Simulation summary

perturbation theory (r2SCAN) gives 3R-In2S4Zn an ε_inf specified in the AMSET settings of 6.8.
perturbation theory (r2SCAN) gives SeTe2Zn3 [No. 44] (temperature: 900, bands: hse06, carriers: holes, doping: 19) an ε_inf specified in the AMSET settings of 7.4.
perturbation theory (r2SCAN) predicts that the lead cadmium selenide Pb3CdSe4 [No. 166] has an ε_inf specified in the AMSET settings of 15.2.
perturbation theory (r2SCAN) gives AlBCu2Se4 [No. 82] an ε_inf specified in the AMSET settings of 7.8.
perturbation theory (r2SCAN) predicts that chalcopyrite BeP2Sn (temperature: 300, bands: hse06, carriers: holes, doping: 19) has an ε_inf specified in the AMSET settings of 9.8.
perturbation theory (r2SCAN) predicts that Zn2Sn2AsP3 [C2] has an ε_inf specified in the AMSET settings of 11.2.
perturbation theory (r2SCAN) gives CaBi2Te4 [R-3m] an ε_inf specified in the AMSET settings of 13.9.
perturbation theory (r2SCAN) gives the sodium beryllium antimonide NaBeSb [No. 194] an ε_inf specified in the AMSET settings of 8.6.